Formula  Space group  Method  Remark  Magnetic moment [μB/atom]
Mo3CrN4  R-3m, no. 166  SCAN+rVV10  doubtful  0.36